Simulation summary

yttrium palladium arsenide (YPd7As2) in I4/mmm by r2SCAN => Pd–As nearest-neighbor distance 2.49 angstrom, Y–Pd nearest-neighbor distance 2.90 angstrom
Fe3Ni2Pd2 intermetallic in Cmmm by r2SCAN => imaginary part of the interband dielectric function at 0.5 eV 50, imaginary part of the interband dielectric function at 0.75 eV 36, imaginary part of the interband dielectric function at 1 eV 32, imaginary part of the interband dielectric function at 1.25 eV 30, imaginary part of the interband dielectric function at 1.5 eV 30, imaginary part of the interband dielectric function at 2 eV 25
Na2SrGeI6 in R3 by r²SCAN+rVV10 => mean Bader basin volume V_Bader of Na 10.0 Å3, mean Bader basin volume V_Bader of Sr 20.6 Å3, mean Bader basin volume V_Bader of Ge 19.7 Å3, mean Bader basin volume V_Bader of I 53.1 Å3
rubidium holmium yttrium telluride (Rb3HoY2Te6) in C2/m by r²SCAN+rVV10 shifted to the HSE06 gap (remark: 4f levels left out) => calculated absorption threshold measured from the band-gap energy 0.97 eV, lowest photon energy with direct absorption coefficient α_dir ≥ 10 μm⁻¹ 3.01 eV, linear absorption coefficient (direct transitions, 589 nm) 0.00 per μm, ideal solar cell efficiency for a 0.5 μm thick absorber with direct absorption only 3.2 %